First-principles data

- Ba2InO3I (P4/nmm): r²SCAN net magnetic moment 0.00 μB/atom
- Al3Ga28O48Tl (P1, No. 1): r2SCANh net magnetic moment 0.00 μB/atom